Computed values

- c-boron nitride, Mg dopant on a B site paired with interstitial H, charge -2, atom: N with 3 B at 1.46 to 1.52 Å and 1 Mg at 1.85 Å, 1.9 Å from the defect: r2SCAN ΔSCF (remark: such values missed their lab check) change in nitrogen 1s binding energy from its perfect-crystal value -3.09 eV, initial-state contribution to the N 1s core-level shift relative to the perfect crystal -3.28 eV, screening contribution to the N 1s binding-energy shift with respect to the pristine crystal 0.19 eV
- beta-gallia, N dopant on an O site paired with a Ti dopant on a Ga site, charge 0, on the O site with 3 Ga at 1.84 to 1.94 Å and the Ga site with 6 O at 1.94 to 2.07 Å, atom: N with 1 Ti at 1.80 Å and 2 Ga at 1.85 Å, part of the defect: HSE06 ΔSCF on r2SCAN geometries (remark: such values missed their lab check) N 1s core-level shift with respect to N_O in the -1 charge state 0.52 eV
- Si$_3$N$_4$ on the polar planes of Al$_{0.25}$Ga$_{0.75}$N, N atom (bonded to 2 Al at 1.84 to 1.94 Å and 2 Ga at 1.90 to 1.91 Å; 4.6 Å from the defect's centre; 1.3 Å into the Al0.25Ga0.75N from the interface at the N face (000-1) of Al0.25Ga0.75N) at an N vacancy (charge +3; 5.8 Å into the Al0.25Ga0.75N from the interface at the N face (000-1) of Al0.25Ga0.75N) in a stack: PBEsol ΔSCF on HSE06 geometries (remark: atoms' shifts narrowly missed their lab check; one small model of the interface) defect-induced shift in the N 1s binding energy of the same atom 1.76 eV, initial-state N 1s binding energy shift relative to the same atom in the defect-free structure 1.62 eV, final-state relaxation contribution to the N 1s BE shift vs. the same atom with no defect 0.14 eV
- dehydrated amorphous SiO$_2$ surface exposing strained silicon atoms and bearing 1.4 free OH groups per square nanometer, N atom (bonded to 2 C and Si) of intact adsorbed SiH2(NEt2)2, surface coverage 0.69 nm⁻²: PBEsol ΔSCF on r2SCAN+rVV10 geometries (remark: not checked against measurements; one small patch, and a learned potential made the glass; the surface is metastable, as it has a lower form; at best metastable, as a reacted form is lower) N 1s chemical shift of binding energy relative to N bonded to 2 C and Si in free-molecule SiH2(NEt2)2 1.06 eV
- Al$_{0.25}$Ga$_{0.75}$N/GaN(0001) with the Al$_{0.25}$Ga$_{0.75}$N coherently strained to the substrate, N atom (bonded to 4 Ga at 1.88 to 1.98 Å; 3.2 Å from the defect's centre; 1.6 Å into the GaN from the interface at the Ga face (0001) of GaN) at an N vacancy with added F (charge +2; 1.6 Å into the GaN from the interface at the Ga face (0001) of GaN) in a stack: r2SCAN ΔSCF on HSE06 geometries (remark: atoms' shifts narrowly missed their lab check; one small model of the interface; the alloy is an ordered stand-in) shift in the nitrogen 1s core-electron binding energy from its mean inside the pristine GaN 0.93 eV
- clean (111) surface of palladium, N atom (in H6NSi3; bonded to 3 Si, and to Pd of the surface) of reacted trisilylamine (split into H6NSi3 (on Pd) and 3 × H (on Pd)), surface coverage 0.95 nm⁻²: PBEsol ΔSCF on r2SCAN+rVV10 geometries (remark: not checked against measurements; other products may be lower) shift in N 1s core ionisation energy (binding energy plus adsorbate-free surface work function) relative to nitrogen attached to 3 Si in SiH$_3$(NSi$_2$H$_6$) gas -1.38 eV
- amorphous InGaZnO$_4$ surface with OH at an areal density of 6.9 nm⁻², N atom (in C4H13N2OZr; bonded to 2 C and Zr, and to Ga of the surface) of the adsorbed product of the step O-Zr(NMe2)3* + H2O → O-Zr(NMe2)2(OH)* + HNMe2 (earlier: Zr(NMe2)4 binds at O-H and loses NMe2 as HNMe2), surface coverage 0.86 nm⁻²: r2SCAN ΔSCF on r2SCAN+rVV10 geometries (remark: not checked against measurements; one small patch, and a learned potential made the glass; the surface is metastable, as it has a lower form; the product may have lower forms) N 1s XPS chemical shift referenced to nitrogen bonded to 2 C and Zr in gaseous tetrakis(dimethylamido)zirconium(IV) 0.67 eV, N 1s core-level shift excluding final-state screening (vs. N coordinated to 2 C and one Zr in Zr(NMe2)4 gas) 1.47 eV, final-state component of the N 1s XPS shift relative to N with 2 C and Zr neighbors in gaseous tetrakis(dimethylamido)zirconium -0.80 eV
- SiO$_2$ on the polar planes of GaN, N atom (bonded to 1 Si at 1.68 Å and 3 Ga at 1.98 to 2.04 Å; bonded to the added Si; 1.5 Å into the GaN from the interface at the Ga face (0001) of GaN) at a Ga dangling bond (backed by three N) with Si in place of the Ga (charge +2; 1.3 Å into the GaN from the interface at the Ga face (0001) of GaN) in a stack: HSE06 ΔSCF (remark: atoms' shifts narrowly missed their lab check; one small model of the interface) defect-induced shift in the N 1s binding energy of the same atom 2.07 eV
- clean (111) surface of copper, N atom (bonded to 2 C and Zr, and to Cu of the surface; one of 3 alike) of intact adsorbed ZrCp(NMe2)3, surface coverage 0.67 nm⁻²: r2SCAN ΔSCF on r2SCAN+rVV10 geometries (remark: not checked against measurements) core-level N 1s binding-energy shift (relative to N bonded to 2 C and Zr in gaseous ZrCp(NMe2)3, a mean over 3 such atoms, after adding the adsorbate-free surface's work function) 0.50 eV, initial-state part of the N 1s shift (relative to N bonded to 2 C and Zr in gaseous ZrCp(NMe2)3, a mean over 3 such atoms, after adding the adsorbate-free surface's work function) 2.66 eV, final-state (screening) part of the N 1s shift (relative to N bonded to 2 C and Zr in gaseous ZrCp(NMe2)3, a mean over 3 such atoms, after adding the adsorbate-free surface's work function) -2.16 eV
- clean (110) surface of GaAs, N atom (bonded to 2 C and Hf; one of 2 alike) of intact adsorbed Hf(NMe2)4, surface coverage 0.74 nm⁻²: r2SCAN ΔSCF on r2SCAN+rVV10 geometries (remark: not checked against measurements) N 1s XPS chemical shift vs. N bonded to 2 C and one Hf in gaseous tetrakis(dimethylamido)hafnium 0.19 eV, nitrogen 1s chemical shift (initial-state part, relative to nitrogen bonded to 2 C and Hf in TDMAH vapour) 1.53 eV, N 1s BE shift, final-state part (ref. N bonded to 2 C and Hf in TDMAH gas) -1.34 eV
- bare monoclinic HfO2(-111), N atom (in C6H18N3Zr; bonded to 2 C and Zr, and to Hf of the surface; one of 2 alike) of the adsorbed product of the step Zr(NMe2)4 → Zr(NMe2)3* + NMe2*, coverage 0.76 per nm²: HSE06 ΔSCF on r2SCAN+rVV10 geometries (remark: not checked against measurements; the product may have lower forms) N 1s XPS chemical shift referenced to nitrogen bonded to 2 C and Zr in gaseous tetrakis(dimethylamido)zirconium(IV) 0.51 eV
- bare θ-TaN(0001), ending in Ta, N atom (in C4H12NSi; bonded to 2 C and Si, and to Ta of the surface) of reacted SiMe2(NMe2)2 (split into C4H12NSi (on Ta) and C2H6N (on Ta)), coverage 1.12 per nm²: RPBE ΔSCF on r2SCAN+rVV10 geometries (remark: not checked against measurements; the surface is metastable, as it has a lower form; other products may be lower) E$_B$(N 1s) + Φ(adsorbate-free surface) − E$_B$(N 1s, N bonded to 2 C and Si in SiMe2(NMe2)2 gas) 0.40 eV
- 2×1-reconstructed Si(100) slab with both atoms of every dimer singly F-terminated, N atom (bonded to 2 C and Sn, and to Si of the surface) of intact adsorbed Sn(NMe2)4, surface coverage 0.85 nm⁻²: HSE06 ΔSCF on r2SCAN+rVV10 geometries (remark: not checked against measurements; at best metastable, as a reacted form is lower) N 1s XPS peak shift in binding energy, referenced to the N site bonded to 2 C and Sn in the gas-phase TDMASn precursor 2.11 eV
- NiSi(010) (clean surface, Pnma indexing, b = shortest axis), N atom (bonded to C and W) of intact adsorbed W(NtBu)2(NMe2)2, surface coverage 0.44 nm⁻²: r2SCAN ΔSCF on r2SCAN+rVV10 geometries (remark: not checked against measurements; the thin slab distorts; the surface is metastable, as it has a lower form; partly dissociated, with a bond stretched by over 18%) core-level N 1s binding-energy shift (relative to N bonded to C and W in gaseous W(NtBu)2(NMe2)2, after adding the adsorbate-free surface's work function) 0.01 eV, initial-state part of the N 1s shift (relative to N bonded to C and W in gaseous W(NtBu)2(NMe2)2, after adding the adsorbate-free surface's work function) 2.25 eV, final-state (screening) part of the N 1s shift (relative to N bonded to C and W in gaseous W(NtBu)2(NMe2)2, after adding the adsorbate-free surface's work function) -2.24 eV
- Si4O5N2 on Si(001), N atom (bonded to 3 Si at 1.71 to 1.73 Å; 3.4 Å from the defect's centre; 1.9 Å into the amorphous Si4O5N2 from the interface) at an N dangling bond (backed by two Si) with added F (charge 0; 5.0 Å into the amorphous Si4O5N2 from the interface) in a stack: HSE06 ΔSCF (remark: atoms' shifts narrowly missed their lab check; one small model of the interface) N 1s CLS vs. mean BE inside defect-free a-Si$_4$O$_5$N$_2$ 0.05 eV
- SiO2 on the polar faces of Al0.25Ga0.75N, N atom (bonded to 1 Al at 1.93 Å, 1 Si at 1.97 Å and 3 Ga at 1.97 to 2.31 Å; bonded to the added Si; 3.6 Å into the Al0.25Ga0.75N from the interface at the metal face (0001) of Al0.25Ga0.75N) at a Ga dangling bond (backed by three N) with Si in place of the Ga (charge +2; 1.6 Å into the Al0.25Ga0.75N from the interface at the metal face (0001) of Al0.25Ga0.75N) in a stack: PBEsol ΔSCF on HSE06 geometries (remark: atoms' shifts narrowly missed their lab check; one small model of the interface) defect-induced shift in the N 1s binding energy of the same atom 1.43 eV, initial-state N 1s binding energy shift relative to the same atom in the defect-free structure 1.53 eV, final-state relaxation contribution to the N 1s BE shift vs. the same atom with no defect -0.10 eV
- SiO2 on Si3N4, N atom (bonded to 2 Si at 1.67 to 1.73 Å and 1 Al at 1.85 Å; bonded to the added Al; 2.9 Å into the amorphous Si3N4 from the interface) at a Si dangling bond (backed by three N) with Al in place of the Si (charge -3; spin moment 1 μB; 2.1 Å into the amorphous Si3N4 from the interface) in a stack: r2SCAN ΔSCF on HSE06 geometries (remark: atoms' shifts narrowly missed their lab check; one small model of the interface; the mean of any spin-split line) N 1s CLS vs. mean BE inside defect-free a-Si$_3$N$_4$ -2.82 eV
- amorphous Ta$_2$O$_5$ surface with OH at an areal density of 4.7 nm⁻², N atom (bonded to 2 C, and to Ta of the surface) of intact adsorbed pyridine, surface coverage 0.79 nm⁻²: PBEsol ΔSCF on r2SCAN+rVV10 geometries (remark: not checked against measurements; one small patch, and a learned potential made the glass; the surface is metastable, as it has a lower form) N 1s CLS relative to N bonded to 2 C in gas-phase pyridine -0.24 eV
- pristine CoSi$_2$(111) terminated by a complete Si–Co–Si triple layer, N atom (bonded to 2 C and Zr, and to Si of the surface; one of 3 alike) of intact adsorbed ZrCp(NMe2)3, surface coverage 0.91 nm⁻²: PBEsol ΔSCF on r2SCAN+rVV10 geometries (remark: not checked against measurements; partly dissociated, with a bond stretched by over 18%) core-level N 1s binding-energy shift (relative to N bonded to 2 C and Zr in gaseous ZrCp(NMe2)3, a mean over 3 such atoms, after adding the adsorbate-free surface's work function) 1.24 eV
- GaP (gallium(III) phosphide), N dopant on a P site paired with a P-site vacancy, charge +3, atom: N with 4 Ga at 1.95 to 2.11 Å, part of the defect: HSE06 ΔSCF on r2SCAN geometries (remark: such values missed their lab check; one k-point can split like atoms by about 0.3 eV) N 1s core-level shift with respect to N_P in the 0 charge state 0.93 eV
- GaN (gallium(III) nitride), Al dopant on a Ga site paired with a Si dopant on a Ga site, charge +1, atom: N with 1 Si at 1.79 Å, 1 Al at 1.95 Å and 2 Ga at 2.02 Å, 1.8 Å from the defect: HSE06 ΔSCF on r2SCAN geometries (remark: such values missed their lab check) change in nitrogen 1s binding energy from its perfect-crystal value 0.86 eV
- hydroxylated (001) surface of anatase TiO$_2$ with 4.7 terminal OH groups per nm², N atom (bonded to 2 C and Si, and to Ti of the surface) of intact adsorbed SiMe2(NMe2)2, surface coverage 0.78 nm⁻²: PBEsol ΔSCF on r2SCAN+rVV10 geometries (remark: not checked against measurements; the real surface's full reconstruction is left out; at best metastable, as a reacted form is lower) N 1s CLS (ref.: N bonded to 2 C and 1 Si in BDMADMS gas) 0.30 eV
- pristine (0001) facet of hexagonal-phase La$_2$O$_3$, N atom (bonded to 2 H and C, and to La of the surface; donating 2 H bonds to O) of intact adsorbed aniline, surface coverage 0.83 nm⁻²: PBEsol ΔSCF on r2SCAN+rVV10 geometries (remark: not checked against measurements; a little less sure, as it converged slowly) ΔE$_B$(N 1s) relative to N bound to 2 H and C in aniline vapor -1.25 eV
- monoclinic ZrO2(010) between TiN(001) electrodes with 5.5 more O per nm², N atom (bonded to 1 Al at 1.90 Å and 4 Ti at 1.97 to 2.37 Å; bonded to the added Al; in the electrode's outer plane) at Al on Ti's site (1.0 Å outside the electrode's outer plane) in a stack: PBEsol ΔSCF on r2SCAN geometries (remark: atoms' shifts narrowly missed their lab check; one small model of the interface; atoms move off their sites) defect-induced shift in the N 1s binding energy of the same atom -0.17 eV, initial-state N 1s binding energy shift relative to the same atom in the defect-free structure -0.37 eV, final-state relaxation contribution to the N 1s BE shift vs. the same atom with no defect 0.20 eV